Task: estimate the r2SCAN-L result for Ti4CoAl3 (Cm).
Answer: density of states N(E) averaged over approximately E_F ± 0.4 eV 0.925 states/eV per atom

Q: What does HISS give for gallium substituting for silicon (Ga_Si) (5-fold site) in Ca2Pd4SnSi3 (P-4m2) (substituted fraction x = 1/12)?
A: The density of states N(E) averaged over approximately E_F ± 0.4 eV is 0.359 states/eV per atom.